First-principles data

We ran PET-MAD-S 1.6+D3(BJ) (machine-learned potential) on the (010) surface of Ba2LaNbO6 in C2/m (12.3 Å film) and found that its surface energy is 1.30 J/m2.
When the (101) surface of Sb2 Ti1 in I4/mcm, tetragonal (slab thickness = 6.5 Å) is calculated with PET-OMAD-S (machine-learned potential), the surface energy is 1.00 J/m2.
We ran WC on the (100) surface of GaPO4 in I-4 (4.9 Å film) (remark: doubtful: it includes the strain energy of another functional's geometry) and found that its surface energy is 0.88 J/m2.
When the (100) surface of beta-Li2SO4 in P2_1/c, monoclinic (slab thickness = 8.1 Å) is calculated with MACE-MPA-0 (machine-learned potential), the surface energy is 0.29 J/m2.